Task: estimate the r²SCAN result for the IrPTe (001) surface [#61] (18.3-Å-thick slab).
Answer: electron affinity 4.30 eV

Task: estimate the HSE result for the FrAsSe3 (100) surface [#4] (4.9-Å-thick slab).
Answer: electron affinity 3.48 eV

Q: What does r²SCAN-L give for a free-standing 2D crystal of BiSeBr [#186] (layer count 1) (remark: doubtful)?
A: The electron affinity is 4.78 eV.

Q: What does LDA give for a Si dopant on an As site (site 2 of 2) in a sheet of As2O3 (on 1 of 8 sublattice sites) (remark: doubtful)?
A: The electron affinity is 3.64 eV.

Task: estimate the r²SCAN result for a free-standing 2D crystal of VPt3S4Se4 [#6] (number of layers: 2) (remark: doubtful).
Answer: electron affinity 5.27 eV

Task: estimate the GGA-PBEsol result for a free-standing 2D crystal of Al2TeSe.
Answer: electron affinity 3.39 eV

Q: What does SCAN give for the Pb2SeTe (100) surface [#141] (15.7-Å-thick slab)?
A: The electron affinity is 3.86 eV.

Task: estimate the optPBE-vdW result for a (010) surface slab of MgCdZn3Te5 (roughly 9 angstroms thick, using the ordered phase's crystallographic axes, outermost tellurium atoms replaced by selenium).
Answer: electron affinity 4.05 eV